formula	symmetry	system	theory	electronic density of states near the Fermi level (within about 0.2 eV) [states/eV per atom]
Ni3Mg2P	No. 194	(10-10) slab, 12.7 Å thick layer	BEEF-vdW	0.590
KRbN4	No. 12	-	HSE06	0.462
Pd2Au3Sn2	C2/m	(110) surface, 9.8 Å film	HSE06	0.349
Rh3NbTi2	No. 123	(110) slab, 4.1 Å thick layer	rMS-RPBEl	1.105